Calculated properties

4H-silicon carbide, Ti-for-Si substitution complexed with a Cl-for-C substitution, 4H polytype, charge -1, spin 1, on the quasi-cubic site of C and the quasi-cubic site of Si, about Cs symmetry, nucleus: Ti with 4 C at 2.05 to 2.47 Å and 1 Cl at 2.37 Å, part of the defect and with the most spin; DFT-HSE06 (remark: transition-metal guests' couplings missed their lab check; the orbital term is left out, and may be large); ⁴⁷Ti anisotropic hyperfine coupling b (A∥ = a + 2b) -4.80 MHz
aluminum nitride (AlN), N interstitial complexed with a Ga-for-Al substitution, charge +1, spin 1, about Cs symmetry, nucleus: N with 1 N at 1.27 Å, 1 Al at 1.90 Å and 1 Ga at 1.96 Å, part of the defect and with the most spin; DFT-HSE06; ¹⁴N principal hyperfine coupling constant (smallest in magnitude) 8.86 MHz; ¹⁴N A-tensor eigenvalue of intermediate magnitude -13.0 MHz; A(¹⁴N) principal value (largest in magnitude) 37.4 MHz; core spin-polarisation contribution to the ¹⁴N Fermi contact term -23.2 MHz
monoclinic hafnium oxide (P2₁/c), H at an interstitial site complexed with a vacancy on the O sublattice, O site surrounded by 4 Hf atoms averaging 2.20 Å away, m_tot(q = -1) = 0 μB, m_tot(q = -2) = 1 μB; r²SCAN + one-dimensional multiphonon theory with HSE06 coupling (remark: from an extrapolated curve; such values missed their lab check badly, and real capture can be far faster); direct nonradiative multiphonon electron capture cross section at T = 300 K, initial charge state -1 9.2e-19 cm²
the reaction CH3CH(CH3)OH* → CH3C(CH3)OH* + H* on Ru(0001) precovered with 2.9 CH2CHCH2 per nm², 1.02 nm² cell; optB88-vdW//rev-vdW-DF2 (remark: the same calculation in rev-vdW-DF2 missed its lab check on clean surfaces' barriers); reaction barrier measured from the adsorbed reactant 1.06 eV
P diffusion along the coincidence interface of Cu(111) with Si-terminated 3C-SiC(111), matched at 13:9 surface cells, rotated by 13.9°, SiC strained by -1.4% and -1.4%; RPBE (remark: the same calculation in r2SCAN missed its lab check; an idealized interface); Em(P_Cu–V_Cu) along [1̄01] 1.18 eV; Em(P_Cu–V_Cu) along [12̄1] 1.18 eV
cubic diamond (carbon), substitutional Ir, charge 0, spin 1/2, about C3v symmetry, nucleus: C with 4 C at 1.50 to 1.56 Å and 1 Ir at 2.50 Å, 2.5 Å from the atom with the most spin, mean of 3 alike; r²SCAN on HSE06 geometries; net unpaired spin inside the atomic Voronoi polyhedron 0.001 electrons
cadmium telluride (CdTe), As-for-Te substitution, total magnetic moment 1 μB for q = 0 and 0 μB for q = -1; DD-r²SCAN (remark: one charge is never the lowest (negative U); such values missed their lab check); energy of the effective phonon mode at charge 0, 1D configuration coordinate for the 0/-1 transition 6 meV; E_rel (q = -1, from the q = 0 geometry) 0.21 eV; S (q = -1, from the q = 0 geometry) 18; energy of the effective phonon mode at charge -1, 1D configuration coordinate for the 0/-1 transition 11 meV; emission linewidth at 0 K for electron capture by the 0 charge state 0.14 eV
non-crystalline In-Ga oxide of metal composition In:Ga = 1:5, Ga atom (bonded to 4 O; 3.20 Å from the defect) at interstitial H (charge -1; as a hydroxyl; nearest metals Ga at 2.6 Å, Ga at 2.6 Å, Ga at 2.7 Å, Ga at 2.8 Å and Ga at 3.0 Å); DFT-r2SCAN (remark: not checked against measurements; a learned potential made the glass; metals trap two of the electrons, and in HSE06 such forms are almost never as stable as charge +1; includes a lasting rearrangement of the glass; without the cell's charged background, about 0.2 eV higher per unit of positive charge; with the core hole its sign may differ); Ga 1s BE shift (initial state only) vs. mean Ga BE of the defect-free film -0.09 eV; initial-state ΔBE(Ga 1s) vs. the same atom without the defect 0.15 eV
HfN (Fm-3m), in tension along [110], other stresses relaxed; RPBE (remark: past the first instability in r2SCAN); true tensile stress at 20% strain 38.9 GPa; true tensile stress at 22.5% strain 40.4 GPa; true tensile stress at 25% strain 40.7 GPa; true tensile stress at 27.5% strain 40.9 GPa; true tensile stress at 30% strain 41.1 GPa; true tensile stress at 32.5% strain 41.1 GPa
non-crystalline Ga-Zn oxide of metal composition Ga:Zn = 1:2, Zn atom (bonded to 4 O; 3.50 Å from the defect) at an O vacancy (charge +2; the missing O was bonded to 1 Ga and 2 Zn; nearest metals Zn at 2.4 Å, Ga at 2.4 Å, Zn at 3.0 Å, Zn at 3.2 Å and Zn at 3.5 Å); HSE06 on r²SCAN geometries (remark: such values missed their lab check; a learned potential made the glass; the sign means little, as η is near 1); nuclear quadrupole coupling constant C_Q of ⁶⁷Zn 32.1 MHz
a Si dangling bond (backed by two Si and one O) with added S near the interface of HfO2/SiO2 on Si(001), 0.6 Å into the Si from interface 1, the upper (001) face of Si against SiO2; DFT-r2SCAN (remark: one site in one model; shallow levels aren't counted; a lower structure may be missing; the passivant also bonds to other atoms; its rebonding leaves an atom further out short of a bond); charge state of lowest formation energy with EF at the silicon valence band edge 0.00 e; thermodynamically stable charge state for EF at the Si CBM -1 e
non-crystalline In-Zn oxide of metal composition In:Zn = 5:1, In atom (bonded to 6 O at 2.12 to 2.37 Å) (the lower in coupling of 2 such), quenched sample no. 4, free of defects; HSE06 on r²SCAN geometries (remark: such values missed their lab check, which had only other elements; a learned potential made the glass); ¹¹⁵In nuclear quadrupole coupling constant (C_Q) -193 MHz
amorphous mixed oxide of indium, gallium and zinc in the atomic proportions 1:3:2, O atom (bonded to 2 Ga and 1 Zn; 2.71 Å from the defect) at interstitial H (charge -1; as H on metal; nearest metals Ga at 1.8 Å, In at 1.9 Å, Ga at 3.1 Å, Ga at 3.3 Å and Ga at 3.3 Å); DFT-r2SCAN (remark: not checked against measurements; a learned potential made the glass; usually not the lowest form at this charge; includes a lasting rearrangement of the glass; without the cell's charged background, about 0.2 eV higher per unit of positive charge; with the core hole its sign may differ); O 1s BE shift (initial state only) vs. mean O BE of the defect-free film 0.04 eV; initial-state ΔBE(O 1s) vs. the same atom without the defect -0.10 eV
AlH3(N(CH3)3) adsorbed on Al-terminated θ-CuAl2(001) precovered with 6.2 I per nm², 1.46 nm² cell; rev-vdW-DF2 (remark: the layer rearranges into a higher form than its reference, and a lower one may exist); shortest Al-Al bond length at the adsorbate/surface interface 2.85 Å; shortest interfacial H–Al bond, adsorbate H to surface Al 1.75 Å; internal Al-N bond length of the adsorbate 2.11 Å; internal C-N bond length of the adsorbate 1.49 Å; largest Al-H bond length inside the adsorbate 1.92 Å
non-crystalline In-Ga oxide of metal composition In:Ga = 3:1, O atom (bonded to 2 In and 2 Ga; 3.50 Å from the defect) at an O vacancy (charge +2; the missing O was bonded to 3 In; nearest metals In at 2.5 Å, In at 2.6 Å, In at 2.9 Å, Ga at 3.1 Å and In at 3.2 Å); HSE06 on r²SCAN geometries (remark: such values missed their lab check; a learned potential made the glass; includes a lasting rearrangement of the glass); oxygen-17 quadrupolar coupling C_Q 2.28 MHz
an extra B atom in amorphous Ti35Si22N43, mean over cells; r²SCAN on a learned potential's geometries (remark: an unconverged hop may be higher; a learned potential made the glass); mean jump length along the easiest percolating path 1.3 Å
hexagonal gallium nitride (GaN) (P6₃mc), cleavage along a (101̄0) plane doped with P at N sites, WZ phase, P coverage of the plane 1.51 nm⁻² = 1 per 4 primitive surface cells, cell charge q = 0, interlayer distance at the cut 1.84 Å, both surfaces Ga–N terminated; DFT-r2SCAN (remark: not checked against measurements); E_seg per P atom (bulk → relaxed cleavage surface, negative values weaken cohesion) -2.18 eV; relative change in relaxed cleavage energy compared with the pristine crystal -14.2 %; ideal work of separation to form two relaxed surfaces 3.18 J m-2
oxygen vacancy (V_O) close to the interface between amorphous HfO₂ and amorphous InGaZnO₄, 5.6 Å into the amorphous HfO2 from interface 2, total charge +2, reaction: H in the O vacancy + H on a nearby anion → the vacancy + H2; HISS (remark: one path at one site in one model; the H2 is bound to the site; the end is hardly a minimum; only one step of a longer route, starting from an intermediate; not checked against measurements); backward barrier 0.04 eV; EFS − EIS 0.17 eV
O dangling bond with one Si back-bond near the SiO₂/Si₀.₅Ge₀.₅(001) interface, with the Si₀.₅Ge₀.₅ strained to Si, 5.3 Å into the amorphous SiO2 from interface 1, total charge 0, reaction: O-H + H′2 → O-H′ + HH′; HISS (remark: one path at one site in one model; the reactants have a lower arrangement; the same calculation in HSE06 missed its lab check); activation barrier in the forward direction 3.02 eV
a-As₂Se₃, reaction As-Se + NH3 → As-NH2 + H-Se of one molecule with one As-Se bond, attack at the As of one AsSe3 unit, 2.42 Å bond taken as typical, leaving Se shared by 2 As with a bridging angle of 100°; r²SCAN+rVV10 (remark: a learned potential made the glass); ZPE correction to the energy of the reactant complex (relative to the isolated molecule and pristine glass) 0.09 eV; zero-point correction to ETS, with the free gas and the empty glass as reference -0.05 eV; ZPE correction to ΔE_rxn (relative to the separated gas molecule and glass) -0.02 eV
the reaction AlH3(N(CH3)3)* → AlH2(N(CH3)3)* + H* on Rh(111) precovered with 6.0 Cl per nm², 1.01 nm² cell; harmonic transition-state theory on RPBE//rev-vdW-DF2 (remark: an adsorbed state may be short-lived; it may split as it lands; the saddle has no imaginary mode on a rigid slab; the saddle is mainly another motion than the bond's breaking; may be too fast, as any rise to the separated fragments isn't counted); log10(kf/s⁻¹) at 200 °C 12.0; log10(kf/s⁻¹) at 300 °C 12.1; log10(kf/s⁻¹) at 400 °C 12.1
bixbyite indium oxide, vanadium-for-In substitution, charge 0, spin 1, on the In site with 6 O at a mean 2.19 Å, about C2 symmetry, nucleus: V with 6 O at 2.02 to 2.15 Å, part of the defect and with the most spin; DD-PBE0 on HSE06 geometries (remark: not checked against measurements); CQ(⁵¹V) 6.53 MHz
bare monoclinic-phase ZrO₂ (1̄11) substrate, N atom (bonded to H, C and Si, and to Zr of the surface) of intact adsorbed SiH2(NHtBu)2, θ = 0.75 nm⁻²; PBEsol ΔSCF on r²SCAN+rVV10 geometries (remark: its lab check passed, but had no case like this); EB(N 1s) (adsorbate-free surface E_vac = 0, calibrated to one experimental line) 403.66 eV
K-doped perovskite BaTiO₃ with 1 V_O (2 K_Ba per 8 f.u.), lowest-energy configuration found, zero stress, space group Cm, pseudocubic axes with a ≤ b ≤ c; DFT-PBEsol (remark: the same calculation in PBEsol on the r2SCAN+rVV10 structure missed its lab check); ε∞,aa 5.88; b-axis optical permittivity 5.88; clamped-ion dielectric constant in the c direction 5.36